Simulation summary

Compound; Space group; Method; Result
Cs2HfAt6; Fm-3m; r2SCAN+rVV10 shifted to the HSE06 gap; "refractive index at long wavelengths 2.24; electronic permittivity 5.02; refractive index at 589 nm 2.46; onset of direct absorption at 1 per μm 2.70 eV; calculated onset above band gap 0.14 eV; onset of direct absorption at 10 per μm 2.91 eV"
CaHI; P4/nmm; r2SCAN+rVV10 shifted to the HSE06 gap; "refractive index at long wavelengths 2.05; electronic permittivity 4.21; refractive index at 589 nm 2.12; birefringence at long wavelengths 0.017; birefringence at 589 nm 0.010; Abbe number 22"
KNaCe2Se4; P2/m; r2SCAN+rVV10 shifted to the HSE06 gap; "refractive index at long wavelengths 2.11; electronic permittivity 4.44; refractive index at 589 nm 2.18; birefringence at long wavelengths 0.111; birefringence at 589 nm 0.131; Abbe number 21"
ZnInSnCl5; C2/c; r2SCAN+rVV10 shifted to the HSE06 gap; "refractive index at long wavelengths 1.98; electronic permittivity 3.94; refractive index at 589 nm 2.06; birefringence at long wavelengths 0.053; birefringence at 589 nm 0.057; Abbe number 17"
KCr3Te3; P63/m; r2SCAN shifted to the HSE06 gap; "refractive index at long wavelengths 3.06; electronic permittivity 9.38; refractive index at 589 nm 2.88; birefringence at long wavelengths 0.391; birefringence at 589 nm 0.336; onset of direct absorption at 1 per μm 1.17 eV"
C18H34Ge4S2; P-1; r2SCAN+rVV10 shifted to the HSE06 gap; "refractive index at long wavelengths 1.76; electronic permittivity 3.11; refractive index at 589 nm 1.84; birefringence at long wavelengths 0.257; birefringence at 589 nm 0.373; Abbe number 11"
C12H13F3N2O5; P1; r2SCAN+rVV10 shifted to the HSE06 gap; "refractive index at long wavelengths 1.76; electronic permittivity 3.11; refractive index at 589 nm 1.86; birefringence at long wavelengths 0.400; birefringence at 589 nm 0.528; Abbe number 8.5"
ordered Mg0.125Cd0.875Te; F-43m; r2SCAN+rVV10 shifted to the HSE06 gap; "refractive index at long wavelengths 2.62; electronic permittivity 6.86; refractive index at 589 nm 2.95; onset of direct absorption at 1 per μm 1.79 eV; calculated onset above band gap 0.03 eV; onset of direct absorption at 10 per μm 2.91 eV"
Ca6Te5Se; C2/m; r2SCAN+rVV10 shifted to the HSE06 gap; "refractive index at long wavelengths 2.41; electronic permittivity 5.79; refractive index at 589 nm 2.57; birefringence at long wavelengths 0.001; birefringence at 589 nm 0.001; onset of direct absorption at 1 per μm 3.33 eV"
stibioclaudetite (SbAsO3); -; r2SCAN+rVV10 shifted to the HSE06 gap; "refractive index at long wavelengths 2.07; electronic permittivity 4.28; refractive index at 589 nm 2.13; birefringence at long wavelengths 0.076; birefringence at 589 nm 0.087; Abbe number 24"
C8H20Cl3NPd; C2/m; r2SCAN+rVV10 shifted to the HSE06 gap; "refractive index at long wavelengths 1.66; electronic permittivity 2.77; refractive index at 589 nm 1.69; birefringence at long wavelengths 0.149; birefringence at 589 nm 0.177; Abbe number 29"
Sc2(SeO4)3; P21/c; r2SCAN shifted to the HSE06 gap; "refractive index at long wavelengths 1.70; electronic permittivity 2.89; refractive index at 589 nm 1.72; birefringence at long wavelengths 0.004; birefringence at 589 nm 0.004; Abbe number 47"
Li3PuCl7; Cm; r2SCAN+rVV10 shifted to the HSE06 gap; "refractive index at long wavelengths 1.82; electronic permittivity 3.32; refractive index at 589 nm 1.93; birefringence at long wavelengths 0.037; birefringence at 589 nm 0.076; onset of direct absorption at 1 per μm 2.34 eV"
Na3CrH7; Cm; r2SCAN shifted to the HSE06 gap; "refractive index at long wavelengths 1.76; electronic permittivity 3.09; refractive index at 589 nm 1.79; birefringence at long wavelengths 0.065; birefringence at 589 nm 0.069; Abbe number 29"
La2GeS5; P21/c; r2SCAN+rVV10 shifted to the HSE06 gap; "refractive index at long wavelengths 2.46; electronic permittivity 6.04; refractive index at 589 nm 2.61; birefringence at long wavelengths 0.066; birefringence at 589 nm 0.085; Abbe number 12"
Rb2NaCdCl5; Cmc21; r2SCAN+rVV10 shifted to the HSE06 gap; "refractive index at long wavelengths 1.66; electronic permittivity 2.74; refractive index at 589 nm 1.68; birefringence at long wavelengths 0.026; birefringence at 589 nm 0.028; Abbe number 42"